First-principles data

Formula  Symmetry  System  Functional  Remark  Result
Mo(HCl)NCl3* → MoNCl3* + HCl* on the Mo/N-terminated β-Mo2N(001) surface  -  -  RPBE//rev-vdW-DF2  only an estimate, as no saddle converged  activation barrier from the adsorbed reactant 0.02 eV
initially clean Ge(100)-p(2×2) with buckled dimers after adsorption of 9.4 Br atoms per nm²  -  surface area of 1.28 nm² per cell  r2SCAN+rVV10  a rebuilt layer, which a real surface needn't reach; this method missed its lab check on level shifts  shift of the vacuum level from the unmodified surface (against the potential deep in the slab) 1.20 eV
reaction HCHO(g) + e⁻ → CH2⁺(g) + O(g) + 2e⁻  -  -  CCSD(T)//ωB97X-D3(BJ)  not checked against measurements  thermochemical threshold energy at 0 K 17.96 eV
Si2N2O  Cmc21  copper substitutional on silicon, charge -2, spin 1/2, about C1 symmetry, nucleus: N with 2 Si at 1.65 Å and 1 Cu at 1.96 Å, 1.96 Å from the atom with the most spin  HSE06 hybrid DFT  -  isotropic ¹⁴N hyperfine coupling a 22.3 MHz; axial ¹⁴N hyperfine coupling b (A∥ = a + 2b) 3.30 MHz; quadrupole coupling eQVzz/h of ¹⁴N -1.62 MHz; field-gradient asymmetry η 0.27; net spin on the atom (in its Voronoi cell) 0.059 electrons; net s spin on the atom (in its PAW sphere) 0.008 electrons
SiBr3I/TiSi2(021) adsorption system (C49 phase, Si outermost layer, axes ordered a < c < b)  -  -  rev-vdW-DF2  this method missed its lab check  adsorption energy (negative if bound) -0.62 eV; formation energy (against HBr(g), SiH4(g), HI(g) and H2(g)) -3.53 eV
substitutional Zn on the Ga site in freestanding GaS monolayer  -  -  rev-vdW-DF2  not checked against measurements  formation energy when neutral (from hcp Zn and solid Ga) 0.93 eV
wurtzite ZnO with 2.08% of the anions replaced by Se  -  Zn48O47Se cell at its equilibrium lattice parameters  GGA-PBEsol  not checked against measurements; the gap is narrow, which makes responses unsure  electromechanical coupling kt² 6.8 %
CaSi2  R-3m  interstitial calcium, most favourable hollow-site position identified, excluding dumbbell configurations  r2SCAN meta-GGA  -  relaxation volume (96-site supercell) 20.4 Å³; Bader charge of the interstitial Ca atom 1.10 e
Au3Cd  Pm-3m  relaxed using the r2SCAN functional  GGA-PBEsol  -  product ρλ of resistivity and mean free path (constant mean free path) 8.96 ×10⁻¹⁶ Ω m²
gaseous Co(SiCl3)(CO)2  -  name: dicarbonyl(trichlorosilyl)cobalt  r2SCAN-D4//ωB97X-D3(BJ)  a ground state's spin is unsure  electronic energy of the singlet relative to the triplet -0.38 eV
tetragonal PbTiO3  -  zirconium substitutional on titanium, at the chemical-potential limit giving the lowest formation energy, Δμ(Zr) = -6.26 eV, Δμ(Ti) = -5.26 eV (elemental references)  r2SCAN with HSE06 band edges  not checked against measurements  formation energy with Fermi level at valence band top (charge 0) 0.38 eV; formation energy with Fermi level in mid gap 0.38 eV
gas-phase dissociative electron attachment e⁻ + InMeBr → InBr⁻ + CH3  -  -  CCSD(T)//ωB97X-D3(BJ)  not checked against measurements  thermochemical threshold energy at 0 K 0.01 eV
the gas-phase dissociative electron attachment e⁻ + GaCl2(dmae) → GaCl(dmae)⁻ + Cl  -  dmae: 2-dimethylaminoethoxo  B2GP-PLYP-D3(BJ)//ωB97X-D3(BJ)  not checked against measurements  thermochemical threshold energy at 0 K 2.67 eV
gaseous SiH(OiPr)  -  name: hydrido(isopropoxo)silicon  ωB97M-V//ωB97X-D3(BJ)  not checked against measurements  adiabatic electron affinity 0.28 eV
hydroxyl-terminated α-Al2O3(0001) (15.3 μ-OH/nm²)  -  band of the O-H stretch of hydrogen-bonded OH bonded to two Al (the higher in wavenumber of 2 such; one mode per cell) at the reacting site after the step O-H* + Hf(OMe)4 → O-Hf(OMe)3* + MeOH, in-plane cell area of 1.4 nm²  GGA-PBEsol  such values missed their lab check in r2SCAN+rVV10; the product may have lower forms  harmonic wavenumber 3203 cm-1
SiHF3(a) → SiF3(a) + H(a) on the Ir(211) facet  -  -  rev-vdW-DF2  it probably has a faster way to split; DFT didn't follow the whole path  Si-H distance in the transition state (breaking bond) 1.48 Å; magnitude of the transition state's imaginary frequency (rigid slab) 115 cm-1; net Bader charge on the adsorbate in the transition state -0.18 e; zero-point correction to the forward barrier -0.03 eV
AlMe2Cl adsorbed on α-cristobalite SiO2(101) with 4.9 NH2 per nm²  -  coverage 0.61 per nm², intact  HSE06-D3//r2SCAN+rVV10  not checked against measurements; counts from the monomer, though the vapour can be largely dimers; the surface is metastable, as it has a lower form  adsorption energy (negative if bound) -1.86 eV
beta-Si3N4 (0001) with 6.0 OH and 6.0 NH groups per nm²  -  dichlorobis(cyclopentadienyl)hafnium adsorbed, at a gas pressure of 10 Pa, in a 1.50 nm² simulation cell  transition-state theory on ωB97M-V//r2SCAN+rVV10  not checked against measurements; the slab has a lower form  log10 of the equilibrium fractional coverage by the intact molecule, ignoring reactions (250 °C) -6.1
amorphous oxide with a metal composition of In:Ga:Zn = 1:4:1  -  O atom (bonded to 1 In and 2 Ga; 2.79 Å from the defect) at an O vacancy (charge +2; the missing O was bonded to 1 In and 2 Ga; nearest metals In at 2.2 Å, Ga at 2.7 Å, Ga at 2.8 Å, In at 3.3 Å and Ga at 3.5 Å)  r2SCAN meta-GGA  not checked against measurements; a learned potential made the glass; without the cell's charged background, about 0.2 eV higher per unit of positive charge; with the core hole its sign may differ  initial-state O 1s binding-energy shift (relative to its element's mean in the defect-free film) 0.44 eV; initial-state O 1s binding-energy shift (relative to the same atom without the defect) 0.40 eV
wurtzite-structured Al0.67Sc0.33N(0001) thin film with titanium (0001) top and bottom electrodes shorted together  -  monodomain ordered-alloy slab of 8 cation planes, minority cations forming zigzag chains, hcp Ti strained to be commensurate with the slab  RPBE on r2SCAN+rVV10 geometries  not checked against measurements; an electrode reconstructed; an interface reacted  out-of-plane electric field in the film (negative if it opposes the polarization) 1.3 MV/cm
Cl-terminated Si0.5Ge0.5(100)-(2×1) with one Cl per dimer atom  -  etch step (*Ge)(*Si)(*SiCl)GeCl + Cl2(g) → (*Si)(*SiCl)GeCl2 + *GeCl (Cl2 breaking the Ge-Ge back bond), at the Ge that starts bonded to Cl at 2.16, Si at 2.40, Si at 2.47 and Ge at 2.44 Å, whose 2.44 Å bond breaks, 1.22 nm² cell  r2SCAN+rVV10  its k-points omit Γ, so the gap may be too wide; one random arrangement of the alloy  highest occupied level of the slab (before the step, relative to vacuum) -6.30 eV; lowest unoccupied level of the slab (before the step, relative to vacuum) -4.82 eV
freestanding Ga2O3 membrane with (010) faces and 10 cation layers, taken from the β polymorph (C2/m)  -  Miller indices referred to a 12.2 × 3.0 × 5.8 Å cell, 2 H2O adsorbed per 69 Å² surface cell on each side  r2SCAN on r2SCAN+rVV10 geometries  not checked against measurements; sensitive to the arrangement of H  magnitude of the difference between its faces' vacuum levels 0.00 eV
gas-phase reaction Se(NEt2)2 + H2O → Se(NEt2)(OH) + HNEt2  -  -  transition-state theory on ωB97M-V//PBE0-D3(BJ)  not checked against measurements; the barrier from the reactants' complex may be much higher  log10 of the rate per molecule in s⁻¹ under 100 Pa of the co-reactant (200 °C) -12.0; log10 of the rate per molecule in s⁻¹ under 100 Pa of the co-reactant (300 °C) -9.5; log10 of the rate per molecule in s⁻¹ under 100 Pa of the co-reactant (400 °C) -7.8
pyridine adsorbed on Si(111), with one H on each top Si atom  -  coverage 0.87 × 10¹⁴ cm⁻², molecular state  RPA@PBEsol//r2SCAN+rVV10  not checked against measurements  adsorption energy (negative if bound) -0.26 eV